First-principles data

We ran DFT-r2SCAN on InGa4P5 (R3m) (remark: doubtful: two programs disagree under PBEsol) and found that its energy of formation is -0.47 eV/atom. We ran DFT-r2SCAN on Ga3B4P7 (I-4m2) (remark: without LO-TO splitting) and found that its top optical phonon is 718 cm-1.